Simulation summary

reaction cyclo[CCHCHCHCH]* → CHCHCHCHC* on Al/Cu-terminated η2-CuAl(001) (axes b < c < a) by RPBE//rev-vdW-DF2 (remark: not checked against measurements) => reaction energy (each species adsorbed separately) 0.93 eV
gaseous ZrH(vinyl)3⁻, doublet, rearranged, anion of: hydridotrivinylzirconium by ωB97X-D3(BJ) => Hirshfeld charge on the Zr atom 0.42 e, Hirshfeld spin population on the Zr atom 0.64
inward migration of oxygen at the stepped (211) surface of rhodium, O coverage 5.6 nm⁻² (4 per cell), least strongly bound atom, lowest-energy adsorption site → lowest-energy subsurface site (depth ≤ 2.15 Å), others stay on the surface by BEEF-vdW on rescaled rev-vdW-DF2 geometries (remark: not checked against measurements) => overall barrier (without zero-point energy) 2.29 eV
bare Ru(0001) surface, band of the C-H stretch of CH3 bonded to C (the lower in wavenumber of 2 such; one mode per cell) at the reacting site after the step AlMe2(OiPr) → AlMe(OiPr)* + Me*, 1.0 nm² surface cell by r²SCAN+rVV10 (remark: the product may have lower forms) => mean length of the stretching bonds 1.103 Å, Cartesian force constant between the bond's two atoms (along the bond) 26.5 eV/Å²
3C-carborundum [F-43m], pair made of a Si vacancy and B at the Si position, 3C polytype, charge -1, spin 1, about Cs symmetry, nucleus: C with 3 Si at 1.84 Å, with the most spin by DD-PBE0 on HSE06 geometries (remark: the ground state is unsure; may be spin-contaminated) => isotropic ¹³C hyperfine coupling a 52.4 MHz, axial ¹³C hyperfine coupling b (A∥ = a + 2b) 28.3 MHz, net spin on the atom (in its Voronoi cell) 0.655 electrons
Cr at the Σ5 (001) twist grain boundary in bcc Mo, substituting on the most open Mo site, one solute atom per 0.99 nm² by r2SCAN (remark: this method missed its lab check) => segregation energy from a substitutional site in bulk Mo (negative if bound) -0.04 eV
SiF3-Si(SiH3)2GeH3 in an aqueous medium, reactant state, dash marks the bond to be attacked by B3LYP-D4/C-PCM => Si-Si distance (bond to the leaving group) 2.313 Å
a-InGaO (In:Ga = 1:5), Ga atom (bonded to 4 O; 3.88 Å from the defect) at an O vacancy holding one H (charge +1; as H on metal; the missing O was bonded to 1 In and 2 Ga; nearest metals Ga at 1.8 Å, In at 2.3 Å, Ga at 3.0 Å, Ga at 3.6 Å and Ga at 3.7 Å) by r2SCAN (remark: such values missed their lab check; a learned potential made the glass; includes a lasting rearrangement of the glass; the sign means little, as η is near 1) => quadrupole coupling C_Q of ⁷¹Ga 17.2 MHz, field-gradient asymmetry η 0.92
surface dissociation step CH2C(CH)CH2* + * → CH2C(CH)CH* + H* on Al/Ru-terminated RuAl(110) by harmonic transition-state theory on rev-vdW-DF2 (remark: this method missed its lab check on barriers) => log10 of the forward rate constant in s⁻¹ (200 °C) 8.0, log10 of the forward rate constant in s⁻¹ (300 °C) 8.9, log10 of the forward rate constant in s⁻¹ (400 °C) 9.5, log10 of the backward rate constant in s⁻¹ (300 °C, per site at unit coverages) 8.4
amorphous In-Ga oxide (In:Ga = 1:2), Ga atom (with a share of the trapped electrons; neighbours O at 1.85, 1.92 and 2.00 Å; nearest metal Ga at 2.46 Å; 3.93 Å from the defect) at interstitial H (charge -1; as a hydroxyl; nearest metals In at 2.5 Å, In at 2.5 Å, Ga at 2.5 Å, Ga at 2.6 Å and In at 2.6 Å) by r2SCAN (remark: not checked against measurements; a learned potential made the glass; metals trap two of the electrons, and in HSE06 such forms are almost never as stable as charge +1; without the cell's charged background, about 0.2 eV higher per unit of positive charge; with the core hole its sign may differ) => initial-state Ga 1s binding-energy shift (relative to its element's mean in the defect-free film) -0.10 eV, initial-state Ga 1s binding-energy shift (relative to the same atom without the defect) -0.24 eV
α-AlF3(01-12) with one added AlF3 unit, reaction Al* + N2H4(g) → Al(N2H4)* at the added Al atom (originally bonded to 5 F), 1.92 nm² cell by RPBE//r²SCAN+rVV10 (remark: not checked against measurements; a state may be metastable) => reaction energy of the ligand's uptake -1.15 eV
ditantalum carbide [P-3m1], Cr interstitial defect by r2SCAN => Bader charge of Cr -0.95 e, magnetic moment of Cr 0 μB, relaxation volume 15.6 Å³, shortest Cr-Ta distance 2.35 Å, shortest Cr-C distance 2.41 Å
gallium mononitride, Si at the N position, uncharged defect with 1 unpaired spin, mean over directions by HSE06 (partly with r²SCAN force constants) + T-matrix and Boltzmann transport (remark: the same calculation in r2SCAN missed its lab check; leaves out scattering by the defect's spin or reorientation; the change in the bonds probably reaches beyond the atoms calculated; from a small supercell, whose images affect the defect strongly) => threshold defect concentration (lowering the lattice thermal conductivity at 300 K by 10%) 2.2e+18 cm⁻³, threshold defect concentration (lowering the lattice thermal conductivity at 300 K by 50%) 3.4e+19 cm⁻³
wet-chemical oxidation of the Si-C bond in a SiOCH low-k dielectric (Si(OH)2F-CH3 cluster) by aqueous H2SO5, explicit solvation +3 H2O, 1 M etchant, components pre-bound, alternative to the lowest path located, stepwise oxidation by LC-ωPBE-D3(BJ)/SMD//B3LYP-D4 (remark: this method missed its lab check) => Gibbs energy barrier at 25 °C (largest rise from the reactants or any minimum reached first) 167.5 kJ/mol
amorphous La2Hf2O7 network, reaction La-O + NH3 → La-NH2 + H-O of one molecule with one La-O bond, attack at La in 8-fold O coordination, breaking a typical 2.55 Å bond to O, which has 1 Hf and 3 La nearest neighbors and bond angles of 90°, 102° and 103° with that bond by r²SCAN+rVV10 (remark: a learned potential made the glass; other bonds change too; the energy may include a settling of the glass) => zero-point correction to the reaction energy (from the free gas and the empty glass) 0.06 eV
rutile GeO2 [P42/mnm], Cr on Ge's site, charge +1, spin 1/2, about D2h symmetry, nucleus: Cr with 6 O at 1.84 to 1.88 Å, part of the defect and with the most spin by PBEsol on HSE06 geometries (remark: not checked against measurements) => quadrupole coupling eQVzz/h of ⁵³Cr -34.2 MHz
reaction Ti(CH3)2Cp2* → Ti(cyclo[CCHCHCHCH])(CH3)2(Cp)* + H* on N/Ti-terminated TiN(100) by harmonic transition-state theory on optB88-vdW//rev-vdW-DF2 (remark: the same calculation in rev-vdW-DF2 missed its lab check on barriers) => log10 of the forward rate constant in s⁻¹ (200 °C) 0.8, log10 of the forward rate constant in s⁻¹ (300 °C) 2.7, log10 of the forward rate constant in s⁻¹ (400 °C) 4.1, log10 of the backward rate constant in s⁻¹ (300 °C, per site at unit coverages) 5.2, log10 of the reaction probability per collision from the gas (300 °C) -5.7
Ru-segregated Ir(111)/TiN(001) coincidence interface, 1 solute per 1.02 nm², 16:11 surface unit cell match, twist angle 4.3°, TiN strain 3.6% and 0.3% by RPBE (remark: the same calculation in r2SCAN missed its lab check; an idealized interface, with no sites tried inside the TiN) => Rice-Wang change in the work of separation per solute atom (negative if embrittling) (solute on the Ir fracture surface) -0.09 eV
4L WS2 in the AbA/CaC/AcA/CbC configuration, stacking sequence read from the bottom up, capital letters denote anions by optB86b-vdW (remark: not checked against measurements; this method probably binds layers somewhat too strongly) => interlayer binding energy (per interface) 25.15 meV/Å²
phosphorus at the Σ13 (510)[001] symmetric tilt boundary of face-centered cubic Cu, areal solute density 1/0.98 nm⁻² by r2SCAN (remark: this method missed its lab check) => segregation energy from a substitutional site in bulk Cu (negative if bound) (most stable site) -0.81 eV
corundum (aluminum(III) oxide), pair made of Ge at the Al position and C at the Al position, most stable configuration of each charge state by DD-r²SCAN (remark: not checked against measurements) => transition level above valence band (+2/+1) 5.29 eV, pressure coefficient of the transition level's height above the valence band (+2/+1) -17 meV/GPa, pressure coefficient of the transition level's depth below the conduction band (+2/+1) 68 meV/GPa
single Zn adatom on clean GaAs(110) by r²SCAN+rVV10 (remark: this method missed its lab check on metal adatoms) => adsorption energy from the free atom (negative if bound) -1.020 eV
(101)-oriented α-cristobalite SiO2 with a single-silanol surface concentration of 4.9 × 10¹⁴ cm⁻², C atom (bonded to H, 2 C and Y; one of 12 alike) of intact adsorbed Y(EtCp)3, adsorbed at an areal density of 0.61/nm² by PBEsol ΔSCF on r²SCAN+rVV10 geometries (remark: not checked against measurements) => core-level C 1s binding-energy shift (relative to C bonded to H, 2 C and Y in gaseous Y(EtCp)3, a mean over 12 such atoms) -0.44 eV
zinc telluride, Cl at the Te position, C3v-symmetric defect, net charge +1 by HSE06 at r²SCAN's lattice => mean distance from Cl to 3 Zn neighbours (for the defect's Cl, 64-site cell, one k-point) 2.599 Å
clean InAs (110) facet, reaction Zn(C2H5)2(g) → ZnC2H5* + C2H5* (dissociative adsorption; ZnC2H5 goes to the As atom and C2H5 to the In atom) at two bonded surface atoms (bare In and bare As), 1.57 nm² supercell by transition-state theory on r²SCAN+rVV10 (remark: this method missed its lab check on barriers) => log10 of the rate constant of crossing the barrier in s⁻¹ (from the adsorbed state, 400 °C) 9.5, log10 of the rate constant of crossing the barrier in s⁻¹ (from the adsorbed state, 550 °C) 10.0, log10 of the rate constant of crossing the barrier in s⁻¹ (from the adsorbed state, 700 °C) 10.3
a-InGaO (In:Ga = 2:1), In atom (neighbours O at 2.14, 2.14, 2.15, 2.17, 2.21 and 2.44 Å; nearest metal Ga at 3.18 Å; 2.62 Å from the defect) at interstitial H (charge +1; as a hydroxyl; nearest metals In at 2.5 Å, In at 2.6 Å, In at 2.8 Å, Ga at 2.8 Å and In at 3.1 Å) by HSE06 ΔSCF on r²SCAN geometries (remark: not checked against measurements; a learned potential made the glass; without the cell's charged background, about 0.2 eV higher per unit of positive charge) => core-level In 3d binding-energy shift (relative to its element's mean in the defect-free film) 0.01 eV
HF attack on a GeH2(SiH3)-SiH3 cluster representing SiGe with Ge–Si bond rupture in aqueous medium, with 2 extra water molecules treated explicitly, 1 mol L⁻¹ etchant, direct pathway involving no adduct by ωB97M-V/C-PCM//B3LYP-D4 (remark: this method missed its lab check; the change with temperature is unreliable; ωB97M-V's barriers for Ge and SiGe are far above those from measured etch rates) => log10 of the Eyring rate per bond in s⁻¹ (80 °C, 1 mol/L of etchant) -19.5
bare rutile SnO2(110), ordered monolayer of the phosphonic acid C2H7O3P (R-PO(OH)2 → RPO3H* + H*, R = ethyl, H* on a surface anion), 2.33 molecules per nm², 1 per cell by BEEF-vdW on rev-vdW-DF2 geometries (remark: this kind of calculation missed its lab check; sensitive to the slab's thickness; such changes were mostly too negative; protons moved, so the layer isn't quite the equation's product) => change in work function on coating (the step in the vacuum level, with no band bending) -1.29 eV
non-crystalline In–Ga–Zn oxide with [In]:[Ga]:[Zn] = 3:1:2, O atom (of a hydroxyl; neighbours Zn at 1.92 Å (which has 4 O), In at 2.18 Å (7 O), In at 2.57 Å (6 O); H at 0.993 Å; 0.99 Å from the defect) at an O vacancy holding two H (charge +2; as one H on metal and a hydroxyl; the missing O was bonded to 1 In and 2 Zn; nearest metals Zn at 1.9 Å, Zn at 2.0 Å, In at 2.1 Å, In at 3.3 Å and Ga at 3.4 Å) by LAK on r²SCAN geometries (remark: such values missed their lab check; a learned potential made the glass; the sign means little, as η is near 1) => quadrupole coupling C_Q of ¹⁷O -5.23 MHz, field-gradient asymmetry η 0.81
CuYP2S6 monolayer, CuInP2S6 structure type, energy minimum from a 1 × 2 cell search, on the polar lattice, sym. P21 by r²SCAN+rVV10 (remark: not checked against measurements; only roughly relaxed, and may have returned to the polar or another known form) => energy relative to the polar form -62 meV per 10-atom cell, magnitude of the electrostatic potential step across it 0.00 V, thickness between its outer atomic planes 3.72 Å
dissociative electron ionization of gaseous Mn(CF3)(CO)4 to CO, rearranged Mn(CF3)(CO)3⁺ and 2e⁻ by B2GP-PLYP-D3(BJ)//ωB97X-D3(BJ) (remark: not checked against measurements; a ground state's spin is unsure) => thermochemical threshold energy at 0 K 9.70 eV
monoclinic HfO2 [P21/c], vanadium (V, which isn't a vacancy) on Hf's site, charge +2, spin 1/2, about C1 symmetry, nucleus: Hf with 7 O at 2.02 to 2.25 Å, 2.2 Å from the atom with the most spin by PBEsol on HSE06 geometries (remark: a lower, rearranged state exists) => net spin on the atom (in its Voronoi cell) -0.005 electrons